DFT-PBEsol run on InGa3P3As [Amm2] finished: calculated largest energy gap near the Fermi level = 0.849 eV, calculated HOMO-LUMO energy gap ΔEHL = 0.849 eV
DFT-PBEsol run on Hg2Zn3Te5 [R3m], (11-20) surface, 6.6 Å film finished: ionization energy = 5.10 eV
MACE-MPA-0 (machine-learned potential) run on gold silver indium antimonide Au2AgInSb [P3m1] (remark: doubtful: it relaxed to a cell whose proportions differ from the given one's by over 8%) finished: formation energy per atom = -0.06 eV/atom
DFT-PBEsol run on radium scandium platinum oxide Ra2ScPtO6 [Fm-3m], Ni_Pt defect, 1/4 substitution (remark: doubtful: the cells may be in different spin or electronic states, so their differences needn't come from the stated change) finished: density of states N(E) averaged over approximately EF ± 0.4 eV = 0.559 states/eV per atom
DFT-PBEsol run on Zr4NiCu intermetallic [P4/mcc] (remark: without LO-TO splitting) finished: highest Γ-point phonon frequency = 235 cm⁻¹
DFT-r2SCAN run on tantalum vanadium oxide Ta2VO6 [C2/m], neutral Va_V defect, periodic cell with 36 atoms (remark: doubtful: two programs disagree under PBEsol) finished: net spin magnetic moment per cell = 7 Bohr magnetons
MVS run on Sn2Ge2S3Se5 [Pm] finished: calculated lowest direct band-gap energy E_dir = 1.222 eV
MACE-MPA-0 (machine-learned potential) run on (11-20) CdHg3Se2Te2 surface [R3m], 6.7 Å thin film finished: surface energy γ = 0.13 J/m^2